Ba3SiCl2 in Immm; PET-MAD-S 1.6 (machine-learned potential); cell volume per atom: 36.6 Å3/atom
Sc5Hf3C8 in R-3m, on the lattice of Sc5Hf3N8; r2SCAN+rVV10; calculated band gap Eg: 0.00 eV
C20H10N4S2 in P-1, at 1 GPa; HSE06+D3(BJ) (remark: doubtful: the cell isn't fully relaxed); cell volume per atom: 10.4 Å3/atom
ZnI2, ultrathin sheet; DFT-LDA; VBM depth below vacuum: 6.11 eV